rigid-ion Morse (force field) run on MgZnO2 (P4/mmm), -1.6% uniaxial strain along [110] finished: strain energy = 1.988 meV per atom, uniaxial stress σ (positive in tension) = -4.405 GPa
DFT-r2SCAN run on Cd3SeTe2 (Imm2), +1.5% biaxial strain in the (010) plane, other dimensions held (remark: doubtful) finished: strain energy = 3.827 meV per atom
DFT-PBEsol run on W2MoO9 (P-3m1), +1.5% biaxial strain in the (0001) plane finished: strain energy = 5.426 meV per atom, avg. in-plane stress (+ = tension) = 4.351 GPa
DFT-r2SCAN run on thallium hexachlorostannate (Tl2SnCl6) (Fm-3m, No. 225), -1.2% biaxial strain in the (001) plane finished: strain energy = 0.700 meV per atom, avg. in-plane stress (+ = tension) = -0.346 GPa
SevenNet-0 (machine-learned potential) run on Hf2Ni2Sn (P4/mbm, No. 127), -0.5% uniaxial strain along [001] finished: strain energy = 0.069 meV per atom, uniaxial stress σ (positive in tension) = -0.263 GPa
PET-OMat-S (machine-learned potential) run on barium titanate (BaTiO3) (I4/m, No. 87), +1% biaxial strain in the (001) plane finished: strain energy = 0.914 meV per atom, avg. in-plane stress (+ = tension) = 0.875 GPa
Stillinger-Weber (force field) run on HgZnSSe (R3m, No. 160), -3.6% uniaxial strain along [0001], other dimensions held finished: strain energy = 11.55 meV per atom, uniaxial stress σ (positive in tension) = -4.396 GPa
DFT-PBE run on GeSiO4 (C2, No. 5), -0.75% uniaxial strain along [100] finished: strain energy = 0.196 meV per atom, uniaxial stress σ (positive in tension) = -0.424 GPa
DFT-r2SCAN run on CSi9 (I-4, No. 82), +1.5% shear strain between [100] and [001] finished: strain energy = 1.238 meV per atom, shear stress = 1.499 GPa
DFT-PBEsol run on LaAgW2O8 (C2/m), -2% biaxial strain in the (001) plane finished: strain energy = 4.237 meV per atom, avg. in-plane stress (+ = tension) = -2.302 GPa
PET-OMat-S (machine-learned potential) run on cubic perovskite cesium cadmium fluoride, +3% biaxial strain in the (111) plane finished: strain energy = 8.244 meV per atom, avg. in-plane stress (+ = tension) = 2.280 GPa
MACE-MPA-0 (machine-learned potential) run on In4Al4As7Sb (Pm, No. 6), +1% biaxial strain in the (001) plane, other dimensions held finished: strain energy = 2.076 meV per atom, avg. in-plane stress (+ = tension) = 1.206 GPa
MACE-MPA-0 (machine-learned potential) run on Cu6PtGa (P4/mmm, No. 123), -1% biaxial strain in the (110) plane finished: strain energy = 1.689 meV per atom, avg. in-plane stress (+ = tension) = -2.128 GPa
DFT-PBEsol run on TiTaW2Co12 (Amm2, No. 38), +1.5% biaxial strain in the (001) plane (remark: doubtful) finished: strain energy = 8.770 meV per atom
PET-OMat-S (machine-learned potential) run on MgMnS2 (C2/m), +2.25% shear strain between [001] and [010] (remark: doubtful: it relaxed to a cell whose proportions differ from the given one's by over 8%) finished: strain energy = 0.807 meV per atom, shear stress = 0.634 GPa
MACE-MPA-0 (machine-learned potential) run on TiTaO4 (I-4m2), +1% uniaxial strain along [100] finished: strain energy = 0.136 meV per atom, uniaxial stress σ (positive in tension) = 0.454 GPa
PET-OMat-S (machine-learned potential) run on Ti3Pd4NiSi8 (Pm), -0.5% uniaxial strain along [100] finished: strain energy = 0.131 meV per atom, uniaxial stress σ (positive in tension) = -0.577 GPa
SevenNet-l3i5 (machine-learned potential) run on WMo3N2 (C2/m, No. 12), +2% biaxial strain in the (010) plane finished: strain energy = 10.70 meV per atom, avg. in-plane stress (+ = tension) = 6.568 GPa
rigid-ion Morse (force field) run on 2H-copper aluminum oxide, -1.5% uniaxial strain along [0001] finished: strain energy = 5.517 meV per atom, uniaxial stress σ (positive in tension) = -12.23 GPa
PET-MAD-S 1.6 (machine-learned potential) run on rhombohedral lanthanum aluminate, +2% biaxial strain in the (0001) plane, other dimensions held finished: strain energy = 11.66 meV per atom, avg. in-plane stress (+ = tension) = 8.280 GPa
WC run on HgZn4S3Se2 (Cm, No. 8), +2% biaxial strain in the (0001) plane, other dimensions held finished: strain energy = 7.787 meV per atom, avg. in-plane stress (+ = tension) = 2.667 GPa
DFT-r2SCAN run on RuPdGe2 (Pmn21), -1.5% biaxial strain in the (100) plane finished: strain energy = 6.972 meV per atom, avg. in-plane stress (+ = tension) = -4.780 GPa
PET-OMAD-S+D3(BJ) (machine-learned potential) run on Cs2Au2I3Cl3 (Fmm2, No. 42), -2.4% uniaxial strain along [001] finished: strain energy = 2.501 meV per atom, uniaxial stress σ (positive in tension) = -1.095 GPa
PET-OMat-S (machine-learned potential) run on AlBNP (P3m1, No. 156), +2% biaxial strain in the (0001) plane finished: strain energy = 11.11 meV per atom, avg. in-plane stress (+ = tension) = 7.312 GPa
PET-OMat-S (machine-learned potential) run on hexagonal-diamond germanium (P63/mmc, No. 194), +2.4% uniaxial strain along [11-20] finished: strain energy = 3.969 meV per atom, uniaxial stress σ (positive in tension) = 2.259 GPa
PBE+D3(BJ) run on SiSSe (P3m1), +0.75% shear strain between [1-100] and [0001] finished: strain energy = 0.040 meV per atom, shear stress = 0.088 GPa
PET-MAD-S 1.6 (machine-learned potential) run on beta-molybdenum digermanide (I4/mmm, No. 139), +1% biaxial strain in the (001) plane finished: strain energy = 3.567 meV per atom, avg. in-plane stress (+ = tension) = 3.771 GPa
DFT-PBE run on Mo2S3Se (P3m1, No. 156), -3% uniaxial strain along [1-100] (remark: doubtful: it includes the strain energy of another functional's geometry) finished: strain energy = 19.82 meV per atom
DFT (LDA) run on NaO4I (I41/a, No. 88), +2.4% uniaxial strain along [110] finished: strain energy = 1.235 meV per atom, uniaxial stress σ (positive in tension) = 1.181 GPa
MACE-MPA-0 (machine-learned potential) run on FeCoB2 (Pmc21, No. 26), +1.6% uniaxial strain along [001] finished: strain energy = 1.595 meV per atom, uniaxial stress σ (positive in tension) = 4.073 GPa
GFN1-xTB (tight binding) run on RuCo2NiSi8 (Pmmm), +1.2% shear strain between [010] and [100] (remark: doubtful: it relaxed to a cell whose proportions differ from the given one's by over 8%) finished: strain energy = 0.292 meV per atom, shear stress = 0.521 GPa
DFT-PBE run on In3P2As (Imm2, No. 44), +3% uniaxial strain along [100] finished: strain energy = 5.586 meV per atom, uniaxial stress σ (positive in tension) = 2.159 GPa